Simulation summary

When Ti on Hf's site next to a vacancy of O in HfO2 [Pca21] (charge -2, spin 1, on the O site with 4 Hf at a mean 2.18 Å, about C1 symmetry, nucleus: Hf with 6 O at 2.03 to 2.23 Å, 3.72 Å from the atom with the most spin) is calculated with HSE06 (remark: hardly checked against measurements for such a metal; the electron may be partly the host's own; the isotropic part lacks core polarization), the principal ¹⁷⁷Hf hyperfine value (smallest in size) is 5.53 MHz, the principal ¹⁷⁷Hf hyperfine value (middle in size) is 5.99 MHz and the principal ¹⁷⁷Hf hyperfine value (largest in size) is 7.80 MHz.